Calculated properties

Calculations on orthorhombic CoInSn in Fddd with r2SCAN yield a PDOS(E$_F$) of cobalt 3d orbitals per eV per atom of Co of 0.93, a PDOS(E$_F$) of indium 5s orbitals per eV per atom of In of 0.051, a PDOS(E$_F$) of indium 5p orbitals per eV per atom of In of 0.21, a PDOS(E$_F$) of tin 5s orbitals per eV per atom of Sn of 0.054 and a PDOS(E$_F$) of tin 5p orbitals per eV per atom of Sn of 0.20.